Computed values

Task: estimate the r²SCAN+rVV10 result for Pt substituting for Pd in 1T-PdSe2 in P-3m1 (1 in 9).
Answer: average DOS within approximately ±0.4 eV of the Fermi level 0.356 states/eV per atom

Task: estimate the HSE06 result for a neutral Pt interstitial (Pt_i) in tetragonal N2PtY2 in I4/mmm (periodic cell with 25 atoms).
Answer: average DOS within approximately ±0.4 eV of the Fermi level 0.044 states/eV per atom

Q: What does PBEsol give for S on the As site (S_As) in NiAs-type AlAs in P6_3/mmc (with 16.7% sulfur)?
A: The average DOS within approximately ±0.4 eV of the Fermi level is 0.170 states/eV per atom.

Task: estimate the GFN1-xTB (tight binding) result for Chevrel-phase BiMo6Se8.
Answer: average DOS within approximately ±0.4 eV of the Fermi level 0.626 states/eV per atom

Task: estimate the SCAN+rVV10 result for a bismuth substitutional on iridium (site 1 of 2) in Ir₂Si in Pnma, #62 (substitution level 1/16).
Answer: average DOS within approximately ±0.4 eV of the Fermi level 0.485 states/eV per atom

Task: estimate the r2SCAN result for Na on the Cd site (Na_Cd) in monteponite (CdO) (with 3.7% sodium).
Answer: average DOS within approximately ±0.4 eV of the Fermi level 0.397 states/eV per atom

Q: What does r²SCAN+SOC give for Si substituting for Ge in GaGeSb in P-3m1 (1 in 8)?
A: The average DOS within approximately ±0.4 eV of the Fermi level is 0.067 states/eV per atom.

Q: What does r2SCAN give for As on the Ge site (As_Ge) in tetragonal AlGeTa4 in I422 (on 1 of 4 sublattice sites)?
A: The average DOS within approximately ±0.4 eV of the Fermi level is 0.579 states/eV per atom.